We ran r²SCAN on O-vacancy defect near the interface of an amorphous Al2O3 film on amorphous InGaZnO4 (2.4 Å into the amorphous InGaZnO4 from interface 1, total charge 0, reaction: the O vacancy + H2 → 2 H on its cations) (remark: one path at one site in one model; the H2 is bound to the site; may include a change elsewhere in the stack; the start is hardly a minimum; the reactants have a lower arrangement; only H's modes are counted, with one too many at the saddle; not checked against measurements) and found that its ΔE_ZPE‡ (forward, H) is -0.018 eV, its ΔE_ZPE‡ (forward, D) is -0.013 eV, its ΔZPE of the reverse barrier with hydrogen is 0.019 eV, its ZPVE correction to the reverse reaction barrier with D is 0.013 eV, its ΔZPE of reaction for H is -0.037 eV and its reaction-energy shift from zero-point motion for ²H is -0.026 eV.
When an N dangling bond (backed by three Ga) near the interface of Si3N4 on the polar faces of GaN (0.8 Å into the GaN from interface 2, the N face, (000-1), of GaN against Si3N4, total charge +1, reaction: N-H + H on an anion → bare N + H2) is calculated with r²SCAN (remark: one path at one site in one model; only H's modes are counted; not checked against measurements), the ΔE_ZPE‡ (forward, H) is -0.326 eV, the ΔE_ZPE‡ (forward, D) is -0.230 eV, the ΔZPE of the reverse barrier with hydrogen is -0.091 eV, the ZPVE correction to the reverse reaction barrier with D is -0.064 eV, the ΔZPE of reaction for H is -0.235 eV and the reaction-energy shift from zero-point motion for ²H is -0.166 eV.
When O-vacancy defect near the interface of an amorphous Al2O3 film on amorphous InGaZn4O7 (6.7 Å into the amorphous InGaZn4O7 from interface 2, total charge 0, reaction: the O vacancy + H2 → 2 H on its cations) is calculated with r²SCAN (remark: one path at one site in one model; the products have a lower arrangement; only H's modes are counted; not checked against measurements), the ΔE_ZPE‡ (forward, H) is -0.143 eV, the ΔE_ZPE‡ (forward, D) is -0.101 eV, the ΔZPE of the reverse barrier with hydrogen is -0.084 eV, the ZPVE correction to the reverse reaction barrier with D is -0.059 eV, the ΔZPE of reaction for H is -0.059 eV and the reaction-energy shift from zero-point motion for ²H is -0.042 eV.
When a regular Si-O bond near the interface of monoclinic HfO2(001) on amorphous SiO2 (0.6 Å into the amorphous SiO2 from interface 1, total charge 0, reaction: Si-O + H2 → Si-H + H-O) is calculated with r²SCAN (remark: one path at one site in one model; the bonds that change differ from those named; may include a change elsewhere in the stack; more than one step, with one saddle converged; only H's modes are counted, with one too many at the saddle; not checked against measurements), the ΔE_ZPE‡ (forward, H) is 0.222 eV, the ΔE_ZPE‡ (forward, D) is 0.157 eV, the ΔZPE of the reverse barrier with hydrogen is -0.021 eV, the ZPVE correction to the reverse reaction barrier with D is -0.015 eV, the ΔZPE of reaction for H is 0.244 eV and the reaction-energy shift from zero-point motion for ²H is 0.172 eV.
When a threefold-coordinated Ge atom with one dangling bond and three Ge neighbours, near the interface between GeO2 and Ge(001) (1.5 Å into the Ge from interface 2, total charge 0, reaction: Ge-H → H in one of that atom's back bonds) is calculated with r²SCAN (remark: one path at one site in one model; only H's modes are counted; not checked against measurements), the ΔE_ZPE‡ (forward, H) is -0.060 eV, the ΔE_ZPE‡ (forward, D) is -0.043 eV, the ΔZPE of the reverse barrier with hydrogen is -0.021 eV, the ZPVE correction to the reverse reaction barrier with D is -0.015 eV, the ΔZPE of reaction for H is -0.040 eV and the reaction-energy shift from zero-point motion for ²H is -0.028 eV.
We ran r²SCAN on V_N near the SiO2/Al0.25Ga0.75N interface on the polar faces of Al0.25Ga0.75N (1.3 Å into the Al0.25Ga0.75N from interface 1, the metal face, (0001), of Al0.25Ga0.75N against SiO2, total charge +2, reaction: H in the N vacancy → the vacancy + H on a nearby anion) (remark: one path at one site in one model; may include a change elsewhere in the stack; only H's modes are counted; not checked against measurements) and found that its ΔE_ZPE‡ (forward, H) is -0.047 eV, its ΔE_ZPE‡ (forward, D) is -0.033 eV, its ΔZPE of the reverse barrier with hydrogen is -0.169 eV, its ZPVE correction to the reverse reaction barrier with D is -0.119 eV, its ΔZPE of reaction for H is 0.122 eV and its reaction-energy shift from zero-point motion for ²H is 0.086 eV.
We ran r²SCAN on O-vacancy defect near the interface of an amorphous HfO2 film on amorphous InGaZnO4 (5.6 Å into the amorphous HfO2 from interface 2, total charge +1, reaction: H in the O vacancy → the vacancy + H on a nearby anion) (remark: one path at one site in one model; may include a change elsewhere in the stack; only H's modes are counted; not checked against measurements) and found that its ΔE_ZPE‡ (forward, H) is -0.069 eV, its ΔE_ZPE‡ (forward, D) is -0.049 eV, its ΔZPE of the reverse barrier with hydrogen is -0.150 eV, its ZPVE correction to the reverse reaction barrier with D is -0.106 eV, its ΔZPE of reaction for H is 0.081 eV and its reaction-energy shift from zero-point motion for ²H is 0.057 eV.
When a regular Hf-O bond near the interface of orthorhombic Hf0.5Zr0.5O2(100) on amorphous SiO2 (0.2 Å into the orthorhombic Hf0.5Zr0.5O2 from interface 1, total charge 0, reaction: among the atoms of Hf-O + H2O, a step that breaks Hf-O, O-Si and O-H and forms O-H) is calculated with r²SCAN (remark: one path at one site in one model; a more direct path may be much lower; only H's modes are counted; not checked against measurements), the ΔE_ZPE‡ (forward, H) is -0.144 eV, the ΔE_ZPE‡ (forward, D) is -0.102 eV, the ΔZPE of the reverse barrier with hydrogen is -0.139 eV, the ZPVE correction to the reverse reaction barrier with D is -0.098 eV, the ΔZPE of reaction for H is -0.005 eV and the reaction-energy shift from zero-point motion for ²H is -0.004 eV.